Simulation summary

DFT-LDA run on Mg4Rh3Au [Im-3m] finished: volume = 14.7 Å³/atom
GGA-PBE run on Pb2Se3Sn [I4/mmm, #139] (remark: doubtful: it includes the strain energy of another functional's geometry) finished: formation energy = -0.51 eV/atom
PBE0@PBE run on ZnO [F-43m] finished: theoretical band gap = 3.16 eV; vs measured: band gap 3.27 eV (zinc blende)
GGA-PBEsol run on rorisite (CaClF) finished: lattice constant a = 3.851 Å, lattice constant c = 6.752 Å, density = 3.135 g/cm³, mean distance to the nearest neighbour = 2.536 Å, shortest distance from Ca to its first shell of neighbours = 2.337 Å, longest distance from Ca to its first shell of neighbours = 2.337 Å; vs measured: a = 3.89, c = 6.81 Å (rorisite)
GGA-PBEsol run on CNNaO [R3m, #160] finished: mean electron effective mass = 0.65 m_e
r2SCAN meta-GGA run on TiCrC2 [R-3m] finished: density of states within about 0.2 eV of the Fermi level = 0.470 states/eV per atom, mean Fermi velocity = 2.965 10⁵ m/s
GGA-PBE run on Mo2IrCu [P4mm] finished: density of states within about 0.2 eV of the Fermi level = 1.219 states/eV per atom, mean Fermi velocity = 2.218 10⁵ m/s
SevenNet-0 (machine-learned potential) run on CMo2N2Ti [P-6m2, #187] finished: shear modulus (Hill average) = 98.87 GPa, Young's modulus (Hill average) = 268.0 GPa, elastic constant C11 = 403.7 GPa, elastic constant C12 = 211.3 GPa, elastic constant C13 = 243.9 GPa, elastic constant C33 = 665.1 GPa
GGA-PBEsol run on BeSeTeZn [P3m1, #156] finished: static dielectric constant = 9.3
r2SCAN meta-GGA run on BiMgTl [P4/nmm, #129] finished: theoretical smallest direct gap = 0.993 eV
PW91+SOC run on GaN2Sc [P3m1, #156] finished: hole mass (harmonic mean over directions) = 2.348 m_e
r2SCAN meta-GGA run on bcc Ta, +0.5% isotropic strain within the (001) plane finished: resistivity from phonons at 300 K (in the basal plane) = 14.73 μΩ cm, resistivity from phonons at 300 K (along c) = 14.40 μΩ cm, electron-phonon coupling constant λ = 1.030, electrons' mean free path at 300 K = 3.312 nm; vs measured: unstrained Ta (Im-3m): resistivity 13.5 μΩ cm (bulk), electron–phonon coupling constant 0.65 (empirical value); unstrained Ta (bcc, Im-3m): resistivity 12.45 μΩ cm (298 K)